First-principles data

crystal & system & theory & result \\
\hline
zinc blende AlN with As on 8.33% of the anion sites & stress-free, Al48N44As4 cell & r²SCAN+rVV10 & mean Bader charge of Al 2.47 e; mean Bader charge of N -2.49 e; mean Bader charge of As -2.26 e \\
Be-Ti co-doped h-BN-like AlN (16.7% Be, 16.7% Ti of cation sites), constrained to be planar & relaxed lattice parameters and positions (zero stress), one Al32Be8Ti8N48 SQS, no configurational averaging & r²SCAN+rVV10 & mean Bader charge of Al 2.52 e; mean Bader charge of Be 1.75 e; mean Bader charge of Ti 2.05 e; mean Bader charge of N -2.32 e \\